Simulation summary

compound  case  functional  remark  log10 of the rate constant of the forward reaction in s⁻¹ at 200 °C  log10 of the rate constant of the forward reaction in s⁻¹ at 300 °C  log10 of the rate constant of the forward reaction in s⁻¹ at 400 °C
the reaction Cu(dmap)2* → Cu(CH3N(CH3)CH2CH(CH2)O)(dmap)* + H* on Al-terminated θ-CuAl2(001)  dmap: 1-dimethylamino-2-propoxide  harmonic transition-state theory on r2SCAN+rVV10//rev-vdW-DF2  the same calculation in rev-vdW-DF2 missed its lab check on barriers; a bond is so stretched that an adsorbate may be little more than its pieces  -5.6  -2.3  0.0
reaction Rh(CH2CHCHCH2)(Cp)* → Rh(CH2CHCHCH2)* + (Cp)* on Rh(111)  -  harmonic transition-state theory on optB88-vdW//rev-vdW-DF2  the same calculation in rev-vdW-DF2 missed its lab check on barriers; an adsorbate's ring lies on the surface, and has nearly left its metal; the saddle has no imaginary mode on a rigid slab  12.5  12.5  12.4